According to DFT (r2SCAN), MnAmSe3 in Cmcm has an average QTAIM atomic volume of Mn of 11.3 Å³, an average QTAIM atomic volume of Am of 20.4 Å³ and an average QTAIM atomic volume of Se of 26.7 Å³.
At the r²SCAN+rVV10 level, SrTh2Se5 in P21/c shows an average QTAIM atomic volume of Sr of 19.6 Å³, an average QTAIM atomic volume of Th of 21.3 Å³ and an average QTAIM atomic volume of Se of 31.0 Å³.
According to r²SCAN+U, Sm2Co(SO4)2(TeO3)2 in P-1 has an average QTAIM atomic volume of Sm of 15.0 Å³, an average QTAIM atomic volume of Co of 8.9 Å³, an average QTAIM atomic volume of Te of 19.7 Å³, an average QTAIM atomic volume of S of 3.5 Å³ and an average QTAIM atomic volume of O of 15.1 Å³.
At the DFT (r2SCAN) level, Li5ScSn6 intermetallic in P2/m shows an average QTAIM atomic volume of Li of 3.8 Å³, an average QTAIM atomic volume of Sc of 13.2 Å³ and an average QTAIM atomic volume of Sn of 36.2 Å³.
At the DFT (r2SCAN) level, lanthanum gold germanide (La3Au2Ge2) in C2/m shows an average QTAIM atomic volume of La of 23.9 Å³, an average QTAIM atomic volume of Au of 26.9 Å³ and an average QTAIM atomic volume of Ge of 29.7 Å³.
According to r²SCAN+U, CrTiO3 in P1 has an average QTAIM atomic volume of Cr of 7.8 Å³, an average QTAIM atomic volume of Ti of 8.1 Å³ and an average QTAIM atomic volume of O of 11.8 Å³.
According to r²SCAN+rVV10, magnesium cadmium tin phosphide (MgCdSn2P4) in I-4 has an average QTAIM atomic volume of Mg of 6.8 Å³, an average QTAIM atomic volume of Cd of 21.9 Å³, an average QTAIM atomic volume of Sn of 22.2 Å³ and an average QTAIM atomic volume of P of 31.7 Å³.
According to DFT (r2SCAN), Y4Mg3Cu intermetallic in P4/mmm has an average QTAIM atomic volume of Y of 22.0 Å³, an average QTAIM atomic volume of Mg of 29.7 Å³ and an average QTAIM atomic volume of Cu of 29.9 Å³.
At the DFT (r2SCAN) level, Ti3TaPd2 in P4/mmm shows an average QTAIM atomic volume of Ti of 11.0 Å³, an average QTAIM atomic volume of Ta of 22.6 Å³ and an average QTAIM atomic volume of Pd of 21.1 Å³.
At the r²SCAN+rVV10 level, AgBr2ClCs4 in P2/m shows an average QTAIM atomic volume of Cs of 41.7 Å³, an average QTAIM atomic volume of Ag of 52.8 Å³, an average QTAIM atomic volume of Br of 48.8 Å³ and an average QTAIM atomic volume of Cl of 42.1 Å³.
At the DFT (r2SCAN) level, F6GaLiSi in P312 shows an average QTAIM atomic volume of Li of 2.9 Å³, an average QTAIM atomic volume of Ga of 24.2 Å³, an average QTAIM atomic volume of Si of 2.3 Å³ and an average QTAIM atomic volume of F of 14.7 Å³.
At the DFT (r2SCAN) level, scandium iridium silicide (Sc2IrSi3) in Cm shows an average QTAIM atomic volume of Sc of 10.8 Å³, an average QTAIM atomic volume of Ir of 25.1 Å³ and an average QTAIM atomic volume of Si of 16.9 Å³.
According to DFT (r2SCAN), Ba2CuAgAu6 intermetallic in C2/m has an average QTAIM atomic volume of Ba of 27.2 Å³, an average QTAIM atomic volume of Cu of 14.5 Å³, an average QTAIM atomic volume of Ag of 21.3 Å³ and an average QTAIM atomic volume of Au of 25.8 Å³.
According to r²SCAN+rVV10, La8As4PS3 in R-3m has an average QTAIM atomic volume of La of 22.8 Å³, an average QTAIM atomic volume of As of 34.3 Å³, an average QTAIM atomic volume of P of 32.7 Å³ and an average QTAIM atomic volume of S of 29.9 Å³.
At the r²SCAN+U level, NiRhF4 in P-1 shows an average QTAIM atomic volume of Ni of 9.0 Å³, an average QTAIM atomic volume of Rh of 14.2 Å³ and an average QTAIM atomic volume of F of 11.6 Å³.
According to r²SCAN+rVV10, lithium thallium strontium bromide (LiTlSr2Br6) in R3 has an average QTAIM atomic volume of Li of 4.2 Å³, an average QTAIM atomic volume of Tl of 32.5 Å³, an average QTAIM atomic volume of Sr of 19.8 Å³ and an average QTAIM atomic volume of Br of 43.1 Å³.